First-principles data

| Crystal | Space group | Case | Theory | Remark | Result |
|---|---|---|---|---|---|
| unsupported 12-cation-layer (101) slab cleaved from ferroelectric o-HfO$_{2}$ (Pca21) | - | c as the polar axis, 1×2 slab, 1 O²⁻ removed from the negative side and placed on the positive side in each 73 Å² cell | LDA on r²SCAN+rVV10 geometries | not checked against measurements | surface formation energy (mean of both faces) 2.03 J/m^2; total energy relative to the bulk m-phase (P21/c) 432.6 meV per cation; total energy of the corresponding bulk phase relative to the bulk m-phase (P21/c) 48.6 meV per cation; formation energy per surface charge pair, referenced to the bare film (negative values are favorable) -3.029 eV; E$_{vac}$ at the face with positive polarisation charge referenced to E$_{vac}$ at the face with negative polarisation charge 0.71 eV |
| 180° domain wall on (100) in ferroelectric orthorhombic Pca2_1 HfO$_{2}$ with Ti substituted for Hf at the wall | - | with the tetragonal pattern reversed and the polar layers in register, charge 0, defect at (0, 0, 0) of the non-polar parent's cell, one defect per 51 Å² of wall, wall moving with oxygen crossing the cation plane | HSE06 on r²SCAN+rVV10 geometries | not checked against measurements | easier-direction activation barrier for a domain-wall step across the defect 0.015 eV; E$_{b}$ (wall step through the defect, harder direction) 0.152 eV; highest overall energy barrier for domain-wall motion past the defect in the easier direction 0.254 eV; overall energy barrier for the domain wall to pass the defect, harder direction 0.291 eV; domain-wall motion barrier without the defect, for the same wall area 0.097 eV |
| LaPd$_{5}$ | P6/mmm, no. 191 | cell and coordinates from the r²SCAN meta-GGA | DFT-HSE06 | - | Sharvin conductance per unit area through the (0001) plane 0.622 ×10¹⁵ S/m²; Sharvin conductance per unit area through the (10$\bar{1}$0) plane 0.514 ×10¹⁵ S/m²; Sharvin conductance per unit area through the (11$\bar{2}$0) plane 0.523 ×10¹⁵ S/m²; Sharvin conductance per unit area through the (10$\bar{1}$1) plane 0.638 ×10¹⁵ S/m² |
| Ir(111)-(2×2) with 0.25 ML of O in fcc sites | - | C atom (in C5MoO5; bonded to O, and to 3 Ir of the surface) of reacted Mo(CO)6 (split into C5MoO5 (on Ir and O) and CO (on Ir)), coverage 0.98 × 10¹⁴ cm⁻² | r²SCAN ΔSCF on r²SCAN+rVV10 geometries | not checked against measurements; other products may be lower | C 1s core-level shift (work function of the adsorbate-free surface added) with respect to C bound to O and Mo in gaseous molybdenum hexacarbonyl -2.13 eV; initial-state part of the C 1s shift (relative to C bonded to O and Mo in gaseous hexacarbonylmolybdenum, after adding the adsorbate-free surface's work function) 0.91 eV; final-state (screening) part of the C 1s shift (relative to C bonded to O and Mo in gaseous hexacarbonylmolybdenum, after adding the adsorbate-free surface's work function) -3.04 eV |
| reaction Ru(OH)$_{4}$(g) + e⁻ → Ru(OH)$_{3}$⁻(g) + OH(g) | - | - | PBE0-D3(BJ)//ωB97X-D3(BJ) | not checked against measurements; a ground state's spin is unsure | thermochemical threshold at 0 K 1.52 eV |
| amorphous InGaZnO$_{4}$ quenched at 270 K/ps | - | O atom (bonded to 2 In and 2 Zn; 3.65 Å from the defect) at an O vacancy holding one H (charge +1; as H on metal; the missing O was bonded to 1 In and 3 Zn; nearest metals Zn at 1.9 Å, Zn at 1.9 Å, Zn at 2.3 Å, In at 2.4 Å and Ga at 3.6 Å) | LAK on r²SCAN geometries | such values missed their lab check; a learned potential made the glass | NQCC C_Q for ¹⁷O 1.62 MHz |
| bare Ru(0001) | - | reaction Ru(chd)(CO)3 → Ru(chd)(CO)2* + CO* (Ru(chd)(CO)3 = tricarbonyl(1,3-cyclohexadiene)ruthenium) at a full inhibitor layer of trimethoxy(propyl)silane (bound by Si(nPr)(OMe)3 → SiC6H15O3* + ½ H2; 1.9 per nm²), less one molecule per cell,, 1.57 nm² cell, gas at 10 Pa | transition-state theory on optB88-vdW//r²SCAN+rVV10 | not checked against measurements; an unconfirmed saddle; with estimated vibrations | base-10 logarithm of the reverse rate coefficient in s⁻¹ at 250 °C 8.5; log10 of the reaction probability at 250 °C 0.0 |
| bond-breaking step that turns adsorbed CoF$_{2}$ into adsorbed CoF plus fluorine adatom on Co/Si-terminated CoSi(100) | - | - | r²SCAN+rVV10//rev-vdW-DF2 | the same calculation in rev-vdW-DF2 missed its lab check; the energy of spin polarization is rev-vdW-DF2's; no saddle, as the path falls straight to the products; the slab's lower magnetic state isn't used | maximum energy along the proposed reaction path, relative to the adsorbed reactant 0.13 eV |
| amorphous SiO$_{2}$ with a methylated surface, used as a model of SiOCH, having 2.8 Si-CH$_{3}$ and 1.4 OH per square nanometer | - | H2 adsorbed on a full inhibitor layer of acetic acid (bound by AcOH + OH* → C2H3O2* + H2O; 0.7 per nm²), in-plane cell area 1.45 nm² | HSE06-D3(BJ)//r²SCAN+rVV10 | r2SCAN+rVV10 missed its lab check on layers' densities and losses; one patch of a glass that a learned potential made; the slab may have a lower form | adsorption energy for molecular (undissociated) adsorption, negative if favorable -0.09 eV |
| gas-phase dissociation SiF2(NMe2)⁺ → SiF(NMe2)⁺ + F | - | - | ωB97M-V//ωB97X-D3(BJ) | not checked against measurements | fragmentation energy at 0 K 6.26 eV |
| transition state of the gas-phase reaction Hf(CH3O)3Cp + SiH(NH2)3 → HfH(CH3O)3 + Si(NH2)3(cyclo[CHCHCHCHCH]) | - | singlet path; second reactant: a molecular model of a hydride on nitride; surface modeled: silicon nitride | ωB97X-D3(BJ) | another of the model's groups binds in the highest saddle, which may lie too low | Si···C separation in the nascent bond 2.10 Å; BO_Mayer(Si–C) of the forming bond 0.70 |
| clean m-ZrO$_{2}$($\bar{1}$11) | - | surface Zr atom (bonded to 6 O, and to 2 F of the adsorbate; 0.4 Å below the adsorbate-free surface's top heavy atom) beside reacted XeF2 (split into Xe (on Zr) and 2 × F (on Zr)), coverage 0.75 × 10¹⁴ cm⁻² | r²SCAN ΔSCF on r²SCAN+rVV10 geometries | its lab check passed, but had no case like this; its calibration, in a metal, may not carry over; other products may be lower; less sure for a transition metal in a compound | Zr 3d5/2 binding energy (referenced to the vacuum level of the adsorbate-free surface, calibrated to one measured line) 186.82 eV |
| cerium-doped HfO$_{2}$ in the polar Pca2_1 phase, Ce on 12.5% of cation sites | - | (111) film, -2% epitaxial strain, one Hf$_{28}$Ce$_{4}$O$_{64}$ SQS supercell | DFT-PBEsol | not checked against measurements | unit-cell dimension a 5.215 Å; b-axis length 5.042 Å; lattice parameter c 5.083 Å |
| α-gallium nitride | - | $\mathrm{N_{Ga}}$ defect, spin-polarized, total moment 0 μB at charge state 0 and 1 μB at charge state -1, not the lowest-energy structure but a metastable one at charge state 0 | DD-r²SCAN | from an extrapolated curve; such barriers missed their lab check, and real ones can be far lower | classical h⁺ capture barrier (CCD curve crossing, q$_{initial}$ = -1) 0.62 eV |
| clean Si(001)-2×1 | - | reaction SnCl4(g) → SnCl3* + Cl* (dissociative adsorption; the two halves go to the two atoms of one dimer) at whichever two nearby dimer atoms give the lowest path (bare Si and bare Si), 2.36 nm² cell | rev-vdW-DF2//r²SCAN+rVV10 | not checked against measurements | product energy referenced to the separated reactants -3.46 eV |
| calcium monosilicide | Cmcm, no. 63 | V_Ca-V_Si divacancy | r²SCAN + transition-state theory with r²SCAN vibrations | this method missed its lab check on diffusion in compounds; a lower path may exist; uses lower magnetic states in which it wasn't relaxed | log10(D$_{defect}$,a / cm² s⁻¹) at 300 °C -21.9 |
| gas-phase ligand-exchange reaction PtF$_{6}$ + Al(CH$_{3}$)$_{3}$ → Pt(CH$_{3}$)F$_{5}$ + Al(CH$_{3}$)$_{2}$F | - | - | ωB97X-D3(BJ) | - | length of the first reactant's platinum–fluorine bond undergoing reaction 1.82 Å; Pt-F Mayer BO (reacting bond, reactant 1) 0.93; q(Pt) (Hirshfeld, reactant 1) 1.05 e; separation between the Al and C atoms of the second reactant's reacting bond 1.96 Å; MBO of the reacting Al–C bond in reactant 2 1.05; Hirshfeld atomic charge q(Al) in the second reactant 0.59 e |
| the gas-phase reaction WF3 → WF2 + F | - | - | PBE0-D3(BJ) | spin-orbit coupling is treated only roughly; a ground state's spin is unsure | enthalpy change for the reaction at 298 K 544.1 kJ mol⁻¹; reaction entropy at 298 K and 1 bar 111 J/(mol K) |
| Ga$_{2}$O$_{3}$ in the amorphous state | - | O atom (neighbours Ga at 1.77 Å (which has 4 O), Ga at 1.94 Å (3 O), Ga at 1.95 Å (6 O); 3.23 Å from the defect) at an O vacancy (charge 0; the missing O was bonded to 3 Ga; nearest metals Ga at 1.7 Å, Ga at 1.9 Å, Ga at 3.1 Å, Ga at 3.2 Å and Ga at 3.7 Å), spectrum broadened by 1 eV, photon energies calibrated using the experimental ZnO peak | r²SCAN with half a core hole | such values missed their lab check; a learned potential made the glass; includes a lasting rearrangement of the glass | oxygen K-edge XAS onset (0.25 Mb cross-section threshold) 532.83 eV; centroid energy of the O K-edge absorption spectrum between 528 and 548 eV 539.57 eV; oxygen K-edge absorption peak energy (1st of 3 peaks) 535.2 eV; O K-edge XAS peak position (peak 2 of 3) 538.7 eV; energy of the 3rd of 3 peaks in the O K-edge XAS spectrum 545.6 eV |
| Ge(001)-2×1:H with one B substituent at the partner site of the first atom's dimer | - | reaction H* + H* → H2(g) (recombinative desorption) at neighbouring atoms of two dimers in one row (Ge-H and Ge-H), no H bonded to B, surface unit cell of 2.56 nm² | rev-vdW-DF2//r²SCAN+rVV10 | r2SCAN+rVV10 missed its lab check on barriers | E$_{a}$ 1.30 eV; ΔE‡_rev (adsorbed products) 0.32 eV |
| TiF$_{2}$(NH$_{3}$)⁺ → TiF$_{2}$⁺ + NH$_{3}$ (gas phase) | - | - | ωB97M-V//ωB97X-D3(BJ) | not checked against measurements | fragmentation energy at 0 K 2.61 eV |
| polar orthorhombic (Pca21) ZrO$_{2}$ with Ba on 3.12% of the cation sites and compensating vacancies on 1.56% of the O sites | - | (001) film, -3% epitaxial strain, one Zr$_{31}$BaO$_{63}$ SQS supercell | DFT (LDA) | not checked against measurements | mean static relative permittivity at constant strain 23.4; ε$_{zz}$^S (static, z along the film normal) 27.3; average ion-clamped dielectric constant ε$_{∞}$ 5.50; static dielectric tensor component ε$_{11}$ at fixed strain, with 1 along the long axis a 19.7; ε$_{b}$ at fixed strain (static) 23.3; static relative permittivity ε$_{r}$ along the polar c-axis at constant strain 27.3 |
| bixbyite indium oxide | - | $\mathrm{Zn_{In}}$ defect, charge +1, spin 1, on the In site with 6 O at a mean 2.19 Å, about C2 symmetry, nucleus: O with 3 In at 2.16 to 2.27 Å, with the most spin, mean of 2 alike | DFT-HSE06 | a lower, rearranged state exists | a$_{iso}$(¹⁷O) -23.3 MHz; ¹⁷O dipolar hyperfine coupling T (A∥ = a$_{iso}$ + 2T) -60.3 MHz; eQV_zz/h at the ¹⁷O nucleus -12.9 MHz; η 0.06; net unpaired spin inside the atomic Voronoi polyhedron 0.806 electrons; atomic s spin population ρ$_{s}$ (PAW sphere) 0.012 electrons |
| indium phosphide | F$\bar{4}$3m, no. 216 | tensile loading in the [211] direction, uniaxial stress state | DFT-r2SCAN | this method missed its lab check | ideal tensile strength (first maximum of the true stress) 12.7 GPa; theoretical strength as a fraction of the modulus of elasticity E 0.138 |
| amorphous phase of In-Ga-Zn-O with 5:1:3 cation stoichiometry | - | Zn atom (bonded to 5 O; to 4 O without the defect; 3.80 Å from the defect) at interstitial H (charge -1; as a hydroxyl; nearest metals In at 2.5 Å, In at 2.6 Å, In at 2.6 Å, In at 2.7 Å and Zn at 3.4 Å) | LAK on r²SCAN geometries | such values missed their lab check; a learned potential made the glass; it may ionize in a larger cell; metals trap two of the electrons, and in HSE06 such forms are almost never as stable as charge +1; includes a lasting rearrangement of the glass | ⁶⁷Zn quadrupole coupling constant (C_Q) 12.0 MHz |
| reaction SbBr⁺(g) → Sb(g) + Br⁺(g) | - | - | ωB97M-V//ωB97X-D3(BJ) | not checked against measurements | fragmentation energy at 0 K 6.07 eV |
| RbAgF$_{3}$ | I4/mcm, no. 140 | cell and coordinates from the r²SCAN meta-GGA | DFT-HSE06 | - | Sharvin conductance per unit area through the (001) plane 0.265 ×10¹⁵ S/m²; Sharvin conductance per unit area through the (100) plane 0.158 ×10¹⁵ S/m²; Sharvin conductance per unit area through the (110) plane 0.150 ×10¹⁵ S/m²; Sharvin conductance per unit area through the (101) plane 0.219 ×10¹⁵ S/m²; Sharvin conductance per unit area through the (111) plane 0.196 ×10¹⁵ S/m² |
| reaction MoO2Br2(g) + 1/2 chd(g) → Mo(s) + 1/3 C6H6(g) + CO2(g) + 2 HBr(g) | - | chd: 1,3-cyclohexadiene | ωB97M-V with measured sublimation enthalpies | this method missed its lab check | heat of reaction at 298 K (ΔH) -0.40 eV |
| H$_{2}$ molecule at an interstitial site in amorphous InGaZnO with an In:Ga:Zn ratio of 5:1:6 | - | averaged over sites bordering voids | DFT-HSE06 | a learned potential made the glass; not checked against measurements | lowest single-hop barrier for H$_{2}$ dissociation into a metal-bound H and a hydroxyl in charge state 0 0.43 eV; E$_{mig}$ of the lowest-barrier single jump of H$_{2}$ at q = 0 1.06 eV |
| gaseous BH(NMe2) | - | name: (dimethylamido)hydridoboron | r²SCAN-D4//ωB97X-D3(BJ) | not checked against measurements | vertical IE 7.72 eV; adiabatic ionization potential 6.56 eV |
| gas-phase ligand-exchange reaction AlH(CH$_{3}$)$_{2}$ + AlI$_{3}$ → AlH(CH$_{3}$)I + Al(CH$_{3}$)I$_{2}$ | - | - | PBE0-D3(BJ)//ωB97X-D3(BJ) | not checked against measurements | molar reaction enthalpy Δ$_{r}$H at T = 298 K -25.3 kJ mol⁻¹ |
| Bi-doped Si$_{3}$Ge (P-4m2, 2.08% of Si sites substituted, 7.5×10²⁰ cm⁻³) | - | ordered alloy, periodic array of neutral dopants, site beside 2 Si and 2 Ge, at the undoped r2SCAN lattice, site symmetry mm2, no spin-orbit coupling | TASK on r²SCAN geometries | the same calculation in HSE06 missed its lab check; another form is close in energy, and other methods may prefer it | computed change in E$_{g}$ with doping (host-like valence edge to host-like conduction edge) -0.021 eV |